When PrNi5 (space group P6/mmm) is calculated with r²SCAN+D4 (remark: 4f moments left out), the spin moment of nickel is 0.49 μ_B.

We ran AM05 on LaPdBi (space group No. 216) and found that its ΔHf is -0.97 eV per atom.

We ran PBE0 on Ba₂In₂Se₅ (space group No. 61) and found that its ΔHf is -1.48 eV per atom.

We ran DFT-r2SCAN on tantalum trichloride (space group No. 12) and found that its spin moment of tantalum is 0.00 μ_B.

We ran PBE0 on orthorhombic perovskite barium zirconium sulfide (remark: of the electrons alone, at long wavelengths) and found that its refractive index is 2.72 and its n_max − n_min is 0.0165.

We ran revTPSS on rocksalt lanthanum monoselenide (space group No. 225) and found that its unit cell dimension a is 6.073 Å. In experiments on it, a = 6.066 Å (NaCl type).

We ran QSGW on α-bismuth(III) oxide (geometry optimized with r2SCAN) and found that its calculated direct gap Eg^dir is 4.59 eV. As measured, Bi2O3 (β, tetragonal, P-421c) has a band gap of 2.58 eV.

We ran r²SCAN0 on Gd(NO₃)(OH)₂ (space group No. 4) and found that its calculated direct gap Eg^dir is 6.95 eV.

We ran vdW-DF3-opt2 on Nd₁₀OSe₁₄ (space group No. 142) and found that its ΔHf is -2.06 eV per atom.

When SrMg3SiN4 (space group I41/a) is calculated with DFT-r2SCAN, the ΔHf is -1.19 eV per atom.

When dolomite CaMg(CO3)2 (space group R-3) is calculated with DFT (LDA) (remark: of the electrons alone, at long wavelengths), the refractive index is 1.69 and the n_max − n_min is 0.190. When it is measured, the refractive index is 1.6 (dolomite, average index) and the size of the birefringence is 0.179 (dolomite, single crystal, at 589 nm, maximum birefringence).

When D024 TiPd₃ is calculated with BLYP, the unit cell dimension a is 5.645 Å and the lattice parameter c is 9.224 Å. Measurements on TiPd3 (P63/mmc) find a = 5.49, c = 8.98 Å (DO24).